Computed values

Within r2SCAN, an O atom (bonded to 2 Ga; to 2 Ga and 1 Zn without the defect; 1.55 Å from the defect) at interstitial H (charge -1; as a hydroxyl; nearest metals Ga at 2.3 Å, Ga at 2.4 Å, Ga at 2.4 Å, Zn at 2.7 Å and Ga at 3.1 Å) in non-crystalline Ga-Zn oxide of metal composition Ga:Zn = 5:1 (remark: not checked against measurements; a learned potential made the glass; metals trap two of the electrons; includes a lasting rearrangement of the glass; without the cell's charged background, about 0.2 eV higher per unit of positive charge; with the core hole its sign may differ) is found to have an initial-state oxygen 1s core-electron binding energy minus its mean value in the film without defects of -0.55 eV and an O 1s binding energy shift in the initial-state approximation, relative to the same atom without the defect of -0.25 eV. Within r2SCAN, an O atom (bonded to 3 In; 2.47 Å from the defect) at interstitial H (charge -1; as H on metal; nearest metals Ga at 1.6 Å, In at 2.3 Å, Zn at 2.7 Å, In at 2.8 Å and In at 3.3 Å) in amorphous indium gallium zinc oxide with an atomic ratio of In:Ga:Zn = 3:2:1 (remark: not checked against measurements; a learned potential made the glass; usually not the lowest form at this charge; without the cell's charged background, about 0.2 eV higher per unit of positive charge; with the core hole its sign may differ) is found to have an initial-state oxygen 1s core-electron binding energy minus its mean value in the film without defects of -0.26 eV and an O 1s binding energy shift in the initial-state approximation, relative to the same atom without the defect of -0.20 eV. An O atom (bonded to 3 In and 1 Ga; 3.84 Å from the defect) at interstitial H (charge -1; as a hydroxyl; nearest metals In at 2.4 Å, In at 2.6 Å, In at 2.8 Å, In at 2.8 Å and In at 3.5 Å) in non-crystalline In-Ga oxide of metal composition In:Ga = 3:1 was studied in r2SCAN (remark: not checked against measurements; a learned potential made the glass; it may ionize in a larger cell; metals trap two of the electrons, and in HSE06 such forms are almost never as stable as charge +1; includes a lasting rearrangement of the glass; without the cell's charged background, about 0.2 eV higher per unit of positive charge; with the core hole its sign may differ), where its initial-state oxygen 1s core-electron binding energy minus its mean value in the film without defects equals 0.16 eV and its O 1s binding energy shift in the initial-state approximation, relative to the same atom without the defect equals -0.26 eV. Within r2SCAN, an O atom (bonded to 3 Ga; 2.85 Å from the defect) at interstitial H (charge -1; as a hydroxyl; nearest metals Ga at 2.6 Å, Ga at 2.6 Å, Ga at 2.8 Å, Ga at 2.8 Å and In at 3.0 Å) in non-crystalline In-Ga oxide of metal composition In:Ga = 1:5 (remark: not checked against measurements; a learned potential made the glass; the structure isn't a minimum in HSE06; metals trap two of the electrons, and in HSE06 such forms are almost never as stable as charge +1; includes a lasting rearrangement of the glass; without the cell's charged background, about 0.2 eV higher per unit of positive charge; with the core hole its sign may differ) is found to have an initial-state oxygen 1s core-electron binding energy minus its mean value in the film without defects of 0.64 eV and an O 1s binding energy shift in the initial-state approximation, relative to the same atom without the defect of -0.11 eV. Within r2SCAN, an O atom (bonded to 3 Ga; 3.70 Å from the defect) at interstitial H (charge -1; as a hydroxyl; nearest metals Ga at 2.4 Å, Ga at 2.4 Å, Ga at 2.9 Å, Ga at 3.3 Å and Ga at 3.4 Å) in amorphous Ga2O3 (remark: not checked against measurements; a learned potential made the glass; metals trap two of the electrons; includes a lasting rearrangement of the glass; without the cell's charged background, about 0.2 eV higher per unit of positive charge; with the core hole its sign may differ) is found to have an initial-state oxygen 1s core-electron binding energy minus its mean value in the film without defects of 0.26 eV and an O 1s binding energy shift in the initial-state approximation, relative to the same atom without the defect of 0.26 eV. An O atom (bonded to 3 In; 3.27 Å from the defect) at an O vacancy (charge 0; the missing O was bonded to 1 In and 2 Ga; nearest metals Ga at 1.7 Å, Ga at 2.0 Å, In at 2.4 Å, In at 2.9 Å and Ga at 3.7 Å) in non-crystalline In-Ga oxide of metal composition In:Ga = 2:1 was studied in r2SCAN (remark: not checked against measurements; a learned potential made the glass; it may ionize in a larger cell; with the core hole its sign may differ), where its initial-state oxygen 1s core-electron binding energy minus its mean value in the film without defects equals -0.55 eV and its O 1s binding energy shift in the initial-state approximation, relative to the same atom without the defect equals 0.03 eV. An O atom (bonded to 3 In and 1 Zn; 2.97 Å from the defect) at an O vacancy holding one H (charge -1; as H on metal; the missing O was bonded to 3 In and 1 Zn; nearest metals In at 1.9 Å, In at 2.1 Å, In at 2.6 Å, Zn at 2.7 Å and In at 2.9 Å) in amorphous In-Zn oxide (In:Zn = 2:1) was studied in r2SCAN (remark: not checked against measurements; a learned potential made the glass; it may ionize in a larger cell; metals trap two of the electrons, and in HSE06 such forms are almost never as stable as charge +1; without the cell's charged background, about 0.2 eV higher per unit of positive charge; with the core hole its sign may differ), where its initial-state oxygen 1s core-electron binding energy minus its mean value in the film without defects equals 0.04 eV and its O 1s binding energy shift in the initial-state approximation, relative to the same atom without the defect equals 0.28 eV. An O atom (bonded to 2 In and 2 Ga; 3.02 Å from the defect) at interstitial H (charge +1; as a hydroxyl; nearest metals Ga at 2.4 Å, In at 2.6 Å, In at 2.7 Å, In at 3.0 Å and Ga at 3.1 Å) in non-crystalline In-Ga oxide of metal composition In:Ga = 1:2 was studied in r2SCAN (remark: not checked against measurements; a learned potential made the glass; without the cell's charged background, about 0.2 eV higher per unit of positive charge; with the core hole its sign may differ), where its initial-state oxygen 1s core-electron binding energy minus its mean value in the film without defects equals 0.38 eV and its O 1s binding energy shift in the initial-state approximation, relative to the same atom without the defect equals 0.03 eV.